Simulation summary

According to DFT (LDA), MgCd₃Te₂Se₂ (No. 35) has a me* of 0.08 m_0.